Simulation summary

Q: What does HSE06 give for triclinic Na3InI2Cl4 [P-1] ((001) in-plane biaxial strain of +2%)?
A: The volume is 30.8 Å³ per atom.

Task: estimate the r²SCAN result for orthorhombic Sc2S3 [Pbcn] (remark: without LO-TO splitting).
Answer: ω_max(Γ) 346 cm^-1

Q: What does MACE-MPA-0 (machine-learned potential) give for CaPt3P [I4mm] (remark: without LO-TO splitting)?
A: The ω_max(Γ) is 403 cm^-1.

Task: estimate the HSE06 result for rhombohedral In4NP3 [R3m] (remark: doubtful: the average over energy may be far from the value at the Fermi level itself, and can even change the other way).
Answer: N(E) within ~0.2 eV of EF 0.033 states/eV per atom

Task: estimate the PBEsol result for trigonal TlSbTeO6 [P312] ((0001) in-plane biaxial strain of +2%) (remark: doubtful: two programs disagree under PBEsol).
Answer: theoretical E_gap 1.19 eV

Task: estimate the SevenNet-l3i5 (machine-learned potential) result for orthorhombic GaAlB2Sb4 [Amm2] (remark: without LO-TO splitting).
Answer: ω_max(Γ) 425 cm^-1

Q: What does PET-OMat-S (machine-learned potential) give for rhombohedral ordered Cd0.2Zn0.8S [R3m]?
A: The volume is 21.3 Å³ per atom.

Q: What does HSE06 give for Sr5Te2S2Se [C2/m]?
A: The theoretical E_gap is 2.46 eV.

Q: What does r²SCAN give for Hf3Ru2Pt [P4/mmm] (on the lattice of Hf3Ru2Ni) (remark: without LO-TO splitting)?
A: The ω_max(Γ) is 213 cm^-1.

Q: What does rev-vdW-DF2 give for MoSiGe [P3212] (+1.5% biaxial strain in the (0001) plane)?
A: The lowest optical-branch frequency at the BZ center (negative for an imaginary mode) is 138.2 cm^-1.

Task: estimate the r²SCAN result for wurtzite InN (sheared by +1.5% between the [1-100] and [0001] axes).
Answer: energy relative to the unstrained structure 0.552 meV/atom and tangential stress 0.757 GPa

Q: What does r²SCAN+rVV10 give for orthorhombic LuScTe2BrCl [Pmm2]?
A: The volume is 31.2 Å³ per atom.